Calculated properties

At the DFT (PBEsol) level, the solute Pd on the (100) surface of Cu [Fm-3m] (unreconstructed, with the step along [011], on the vicinal (9 -1 1) surface with terraces 11.4 Å wide, one Pd per 7.6 Å of step, with Pd attached to the step as an adatom) (remark: converged only to about 0.04 eV) shows a work function change relative to the clean surface of -0.05 eV.